When intermetallic Ni2AgSn (F-43m, no. 216) is calculated with LAK, the electronic DOS in a window of about ±0.2 eV centered on the Fermi energy is 0.576 states/eV per atom and the ⟨v_F⟩ is 6.174 10⁵ m/s.

When CuBa2O2F2 (I4/mmm, no. 139) (at p = 8 GPa) is calculated with DFT (r2SCAN), the electronic DOS in a window of about ±0.2 eV centered on the Fermi energy is 0.101 states/eV per atom.

When Sr (Im-3m, no. 229) is calculated with r²SCAN+rVV10, the electronic DOS in a window of about ±0.2 eV centered on the Fermi energy is 1.526 states/eV per atom, the ⟨v_F⟩ is 2.960 10⁵ m/s, the Hill shear modulus is 4.82 GPa, the E_Hill is 12.64 GPa and the polycrystalline Poisson's ratio ν (Hill average) is 0.310. Experiment gives Sr (Fm-3m) a shear modulus of 6.08 GPa. Experiment gives Sr (fcc, Fm-3m) a Young's modulus of 15.7 GPa (300 K, annealed) and a Poisson's ratio of 0.28 (polycrystal, derived from measured elastic moduli).

When IrCuAl2 (Cmme) (at 6 GPa) is calculated with r²SCAN+SOC, the electronic DOS in a window of about ±0.2 eV centered on the Fermi energy is 0.074 states/eV per atom.